First-principles data

hydroxylated m-HfO₂(1̄11) (2.3 terminal OH/nm², 2.3 bridging OH/nm²), bis(ethylcyclopentadienyl)ruthenium adsorbed on a full inhibitor layer of (dimethylamino)trimethylsilane (bound by SiMe3(NMe2) + H* → SiC3H9* + C2H7N; 3.1 per nm²), less one molecule per cell,, 1.31 nm² periodic slab model by transition-state theory on optB88-vdW//r²SCAN+rVV10 (remark: not checked against measurements; the reference layer relaxed to a lower form; with estimated vibrations) → Arrhenius E_des for intact molecular desorption at 250 °C 0.72 eV, log10[k_des,mol (s⁻¹)] at 150 °C 9.7, log10[k_des,mol (s⁻¹)] at 250 °C 11.3, log10[k_des,mol (s⁻¹)] at 350 °C 12.4
a-SiO₂ with a surface OH coverage of 4.1 per nm², bis(ethylcyclopentadienyl)ruthenium adsorbed on a full inhibitor layer of (dimethylamino)dimethyl(3,3,3-trifluoropropyl)silane (bound by SiMe2(C2H4CF3)(NMe2) + H* → SiC5H10F3* + C2H7N; 2.1 per nm²), 1.45 nm² periodic slab model by transition-state theory on r²SCAN+rVV10 (remark: not checked against measurements; one patch of a glass that a learned potential made; the slab has a lower form; with estimated vibrations) → Arrhenius E_des for intact molecular desorption at 250 °C 0.70 eV, log10 of the prefactor of molecular desorption in s⁻¹ at 250 °C 18.2, log10[k_des,mol (s⁻¹)] at 150 °C 9.9, log10[k_des,mol (s⁻¹)] at 250 °C 11.5, log10[k_des,mol (s⁻¹)] at 350 °C 12.6
clean Ru(0001), tetrakis(dimethylamido)hafnium adsorbed on a full inhibitor layer of 1,3-diisopropylimidazol-2-ylidene (bound by IiPr → C9H15N2* + ½ H2; 1.9 per nm²), less one molecule per cell,, 1.57 nm² periodic slab model by transition-state theory on rev-vdW-DF2//r²SCAN+rVV10 (remark: not checked against measurements; it binds more strongly between the inhibitors; rates may be too high at low temperature; with estimated vibrations) → Arrhenius E_des for intact molecular desorption at 250 °C 0.86 eV, log10[k_des,mol (s⁻¹)] at 150 °C 8.9, log10[k_des,mol (s⁻¹)] at 250 °C 10.9, log10[k_des,mol (s⁻¹)] at 350 °C 12.2